Computed values

formula, symmetry, case, theory, remark, substitution energy [eV]
TlCu2InCl6, R-3, "Ge_In, substitution level 1/4", r2SCAN meta-GGA, -, 2.06
rhombohedral BiFeO3, R3c, "As substituting for Fe, 1 in 8", r2SCAN meta-GGA, -, 2.64
purple plague (AuAl2), Fm-3m, "Ru substituting for Au, 1 in 8", DFT (PBEsol), -, 0.39
V2NAs, P6_3/mmc, "Sn_V, substitution level 1/16", r2SCAN meta-GGA, -, 5.65
InGaZnO4, R3m, "Hg substituting for In, 1 in 4", r²SCAN+D4, doubtful: it includes the strain energy of another functional's geometry, 5.10
La3Pd4Zn4, C2/m, "Ga_Zn, substitution level 1/12", r²SCAN+D3(BJ)-ATM, -, -0.45
ordered Rb0.5K0.5MgH3, P4/mmm, "Na_K, substitution level 1/4", DFT (PBEsol), -, 0.49
CuFeSb, R-3m, "Li_Cu (6-fold site), substitution level 1/8", DFT-LDA, doubtful: it includes the strain energy of another functional's geometry, -0.41
Al7P2As3Sb2, R3m, "C substituting for P (site 2 of 2), 1 in 8", DFT (PBEsol), -, 2.13
Ni5Al3, Cmmm, "Zn_Ni (next to 4 Al and 8 Ni), substitution level 1/20", r²SCAN+rVV10, -, 0.28
MgRu2Ge2, I4/mmm, "Os_Ru, substitution level 1/10", HSE06 hybrid DFT, doubtful: it includes the strain energy of another functional's geometry, 0.89
NbTi2Si2C5, P3m1, "B substituting for C (next to 3 Si and 1 Ti), 1 in 15", r²SCAN+rVV10, -, 0.69
Zr3V3C, Fd-3m, "Si_C, substitution level 1/4", HSE06 hybrid DFT, -, 1.57
RuPt12Pd3, P4/mmm, "Cu_Pt (site 3 of 5), substitution level 1/24", r2SCAN meta-GGA, -, -0.29
scheelite zirconium germanate, -, "Pt_Zr, substitution level 1/4", AM05, doubtful: it includes the strain energy of another functional's geometry, 11.13
La5Sn3O, Fmmm, "F_O, substitution level 1/4", r2SCAN meta-GGA, -, 0.54
Mo3S4, R-3, "Cl_S (3-fold site), substitution level 1/16", optB86b-vdW, doubtful: it includes the strain energy of another functional's geometry, -0.45
CaMg2Pd9, P4/mmm, "Au_Pd (site 3 of 4), substitution level 1/18", DFT (PBEsol), -, -0.24
ordered PtS0.5SeTe0.5, Cm, "N_S (site 1 of 2), substitution level 1/6", HSE06+D3(BJ), doubtful: it includes the strain energy of another functional's geometry, 4.32
Ti3NbMn4, Pmmm, "substitutional vanadium impurity at the Ti site (14-fold site), substitution level 1/12", PET-OMAD-S (machine-learned potential), -, -0.11
V5Au, Cmmm, "Ag substituting for Au, 1 in 4", WC, doubtful: it includes the strain energy of another functional's geometry, 1.08
Hf2TiPd4As4, Pm, "Si_As (next to 2 Hf, 4 Pd and 1 Ti), substitution level 1/16", DFT (PBEsol), -, 0.31
Ni2Al9, P21/c, "Zn substituting for Al (site 5 of 5), 1 in 36", r²SCAN+SOC, doubtful: it includes the strain energy of another functional's geometry, 0.22
G-phase MnAl12, -, "Zn_Mn, substitution level 1/4", SevenNet-l3i5 (machine-learned potential), -, 1.88
Cd6S4SeTe, P1, "Mn_Cd (next to 2 S, 1 Se and 1 Te), substitution level 1/12", DFT (PBEsol), -, 0.58
ordered HfSnS2.5Se1.5, P3m1, "Al_Sn (next to 3 S and 3 Se), substitution level 1/6", vdW-DF-C09, doubtful: it includes the strain energy of another functional's geometry, -0.97
Pd5AuIn4, P4/mmm, "Cu substituting for Au, 1 in 4", r2SCAN meta-GGA, -, 0.24
InTe (indium monotelluride), Fm-3m, "Pt_In, substitution level 1/16", HSE06 hybrid DFT, doubtful, 0.23
Cs2Rb2HgBi2, R-3m, "Sn substituting for Bi, 1 in 8", DFT (PBEsol), -, 1.03
CsAgO, I4/mmm, "Ni_Ag, substitution level 1/12", DFT-LDA, doubtful: it includes the strain energy of another functional's geometry, -0.04
PtCu5, Cm, "Au substituting for Cu (site 5 of 5), 1 in 30", r2SCAN meta-GGA, -, 0.24
PtSbSe, P3m1, "Mo substituting for Sb, 1 in 9", TM, doubtful: it includes the strain energy of another functional's geometry, 1.25